Calculated properties

| crystal | case | theory | remark | ionization energy [eV] |
|---|---|---|---|---|
| Bi1 Ga1 Se2 Te1 | two-dimensional crystal, constrained to the BiSbSe₂Te lattice | PBE | doubtful | 5.94 |